Computed values

Within HSE06, H-decorated O vacancy near the interface of amorphous SiO₂ on amorphous InGaZnO₄ (1.5 Å into the amorphous SiO2 from interface 2) (remark: one site in one model; not checked against measurements) is found to have a H binding energy at fixed charge state q = +1 (free-atom reference, positive = bound) of 3.80 eV.
Within HISS, an N vacancy with added H near the SiO₂/GaN(1-100) interface (0.5 Å into the GaN from interface 1) (remark: one site in one model; includes a wider rearrangement of the stack; the carrier is trapped on other atoms nearby; not checked against measurements) is found to have a H binding energy at fixed charge state q = 0 (free-atom reference, positive = bound) of 2.42 eV.
Within HISS, O-site C with added H close to the a-HfO₂/a-InGaZnO₄ interface (0.9 Å into the amorphous InGaZnO4 from interface 1) (remark: one site in one model; includes a wider rearrangement of the stack; an unsure charge correction; not checked against measurements) is found to have a H binding energy at fixed charge state q = +4 (free-atom reference, positive = bound) of 1.19 eV, a H binding energy at fixed charge state q = +3 (free-atom reference, positive = bound) of 3.52 eV and a binding energy with respect to atomic H (positive = exothermic binding) at EF = EC of amorphous InGaZnO₄ of 2.08 eV.
substitutional B on the Si site with added H near the Si₃N₄/Si(001) interface (9.3 Å into the Si from interface 1) was studied in HSE06 (remark: one site in one model; not checked against measurements), where its H binding energy at fixed charge state q = -1 (free-atom reference, positive = bound) equals 1.15 eV, its binding energy relative to an isolated H atom with the Fermi level at the Si valence band maximum (positive = bound) equals 2.44 eV, its E_bind (isolated H atom reference, EF = EV + Eg/2 of Si, > 0 if bound) equals 1.88 eV and its BE relative to gas-phase atomic H (EC − EF = 0 in Si, positive = favorable binding) equals 1.31 eV.
Within HSE06, a C dangling bond (backed by three Si) with added H near the interface of Al2O3 on 4H-SiC(0001) (1.0 Å into the 4H-SiC from interface 2, the C face, (000-1), of 4H-SiC against Al2O3) (remark: one site in one model; a lower structure may be missing; a lower state of another sort isn't counted; this method missed its lab check) is found to have a H binding energy at fixed charge state q = 0 (free-atom reference, positive = bound) of 4.27 eV, a H binding energy Eb (vs. free atom, positive = bound, EF at the 4H-SiC VBM) of 4.27 eV, an E_bind(H) (isolated-atom reference, exothermic positive, EF at midgap of 4H-SiC) of 4.10 eV and an energy cost of removing the bound H as a free atom with EF at the conduction band edge of 4H-SiC of 2.53 eV.
C on O's site with added H near the interface of amorphous Al2O3 on amorphous InGa3Zn2O8 (1.0 Å into the amorphous InGa3Zn2O8 from interface 1) was studied in HSE06 (remark: one site in one model; not checked against measurements), where its H binding energy at fixed charge state q = -1 (free-atom reference, positive = bound) equals 4.27 eV.
Within HSE06, N on O's site with added H near the interface of amorphous Al2O3 on amorphous In3GaZn2O8 (2.4 Å into the amorphous In3GaZn2O8 from interface 1) (remark: one site in one model; includes a wider rearrangement of the stack; its depth differs with its charge; the passivant doesn't stay bonded at the defect; not checked against measurements) is found to have a H binding energy at fixed charge state q = +5 (free-atom reference, positive = bound) of 2.97 eV, an energy required to remove the H atom to a free atom, with the Fermi level at the VBM of amorphous In₃GaZn₂O₈ of 4.21 eV and an energy gain on capture of a free H atom (positive if bound), Fermi level at the centre of the a-In₃GaZn₂O₈ gap of 3.08 eV.
a C vacancy with added H near the interface of nitrided SiO2 on the polar faces of 4H-SiC (3.8 Å into the 4H-SiC from interface 1, the Si face, (0001), of 4H-SiC against nitrided SiO2) was studied in r2SCAN (remark: one site in one model; the passivant doesn't stay bonded at the defect; the defect moves or rebonds away from this site; not checked against measurements), where its H binding energy at fixed charge state q = -1 (free-atom reference, positive = bound) equals 2.59 eV, its H binding energy at fixed charge state q = -2 (free-atom reference, positive = bound) equals 1.83 eV and its energy cost of removing the bound H as a free atom with EF at the conduction band edge of 4H-SiC equals 2.04 eV.
Within r2SCAN, H-decorated O vacancy near the interface of amorphous HfO₂ on amorphous SiO₂ (1.5 Å into the amorphous SiO2 from interface 1) (remark: one site in one model; the defect moves or rebonds away from this site; includes a wider rearrangement of the stack; not checked against measurements) is found to have a binding energy with respect to atomic H (positive = exothermic binding) at EF = EC of amorphous HfO₂ of 4.14 eV.
O-site C with added H close to the a-HfO₂/a-InGa₃Zn₂O₈ interface (6.8 Å into the amorphous InGa3Zn2O8 from interface 2) was studied in HSE06 (remark: one site in one model; includes a wider rearrangement of the stack; an unsure charge correction; its depth differs with its charge; not checked against measurements), where its H binding energy at fixed charge state q = +4 (free-atom reference, positive = bound) equals 2.19 eV.
Within HSE06, an As vacancy with added H near the Al₂O₃/In-terminated InAs(001) interface (2.0 Å into the InAs from interface 1, the upper cation-terminated (001) face of InAs against Al2O3) (remark: one site in one model; a nearby site is lower; a lower state of another sort isn't counted; includes a wider rearrangement of the stack; the defect moves or rebonds away from this site; its depth differs with its charge; not checked against measurements) is found to have a H binding energy at fixed charge state q = +1 (free-atom reference, positive = bound) of 1.04 eV and an energy gain on capture of a neutral H atom from vacuum (Fermi level at the InAs conduction-band minimum, positive if exothermic) of 1.59 eV.
Within r²SCAN+rVV10, a near-interface V_S–H defect in an a-HfO₂/ML WS₂ stack (1.5 Å into the monolayer WS2 from interface 1) (remark: one site in one model; not checked against measurements) is found to have a H binding energy at fixed charge state q = -2 (free-atom reference, positive = bound) of 2.61 eV.